Q: What does DFT-r2SCAN give for Pt5Ga in #12?
A: The ⟨d⟩ from the Ga site to its 12 NNs is 2.743 Å.